Calculated properties

Task: estimate the HSEsol result for RbHgF2 [P-1].
Answer: computed electronic band gap 2.9 eV

Task: estimate the r²SCAN result for Cr$_2$InTi [Fm-3m, No. 225].
Answer: computed electronic band gap 0.0 eV

Q: What does DD-RSH-CAM with spin-orbit coupling give for GeSSeSn [P2$_1$/m, No. 11]?
A: The computed electronic band gap is 1.2 eV.

Task: estimate the HSE result for Ba$_2$Sn [Pnma, No. 62].
Answer: computed electronic band gap 0.4 eV